ScUO4 (space group P21/c) by HSE06 → computed energy band gap 3.6 eV